{"formula": "hexagonal MgPt2Si", "sg": "P63/mmc", "xc": "r2SCAN meta-GGA", "magnetization M [μB per atom]": 0.0}
{"formula": "Ba4Pd11Cd2H2", "sg": "C2/m", "xc": "DFT (PBEsol)", "magnetization M [μB per atom]": 0.0}
{"formula": "Ba3ZrO5", "sg": "P4/mmm", "xc": "r2SCAN meta-GGA", "magnetization M [μB per atom]": 0.0}
{"formula": "Na4Mg3Sb2O10", "sg": "P1", "xc": "r2SCAN meta-GGA", "magnetization M [μB per atom]": 0.0}
{"formula": "tetragonal NbSiSb", "sg": "P4/nmm", "xc": "r2SCAN meta-GGA", "magnetization M [μB per atom]": 0.0}
{"formula": "orthorhombic cesium stannate", "sg": "Cmcm", "xc": "r2SCAN meta-GGA", "magnetization M [μB per atom]": 0.0}
{"formula": "La2TbAl6", "sg": "P6/mmm", "xc": "r2SCAN meta-GGA", "remark": "4f moments left out", "magnetization M [μB per atom]": 0.0}
{"formula": "orthorhombic Zr4Al3Ge", "sg": "Pmm2", "xc": "r2SCAN meta-GGA", "magnetization M [μB per atom]": 0.0}
{"formula": "orthorhombic K2PtAs2", "sg": "Cmcm", "xc": "r²SCAN+rVV10", "magnetization M [μB per atom]": 0.0}
{"formula": "tetragonal Ba2Pt2BeI2", "sg": "I4/mmm", "xc": "r2SCAN meta-GGA", "magnetization M [μB per atom]": 0.0}
{"formula": "Pb2HfO6", "sg": "Pbcn", "xc": "HSE06+D3", "magnetization M [μB per atom]": 0.0}
{"formula": "tetragonal CsIrSn4", "sg": "I4/mcm", "xc": "DFT (PBE)", "magnetization M [μB per atom]": 0.0}
{"formula": "tetragonal ZrPt5P", "sg": "P4/mmm", "xc": "r2SCAN meta-GGA", "magnetization M [μB per atom]": 0.0}
{"formula": "orthorhombic PdTlPb", "sg": "Fmmm", "xc": "r2SCAN meta-GGA", "magnetization M [μB per atom]": 0.0}
{"formula": "Tl2Zn3Te4", "sg": "C222", "xc": "r²SCAN+rVV10", "magnetization M [μB per atom]": 0.0}
{"formula": "trigonal zirconium molybdate", "sg": "P-3m1", "xc": "r²SCAN+rVV10", "magnetization M [μB per atom]": 0.0}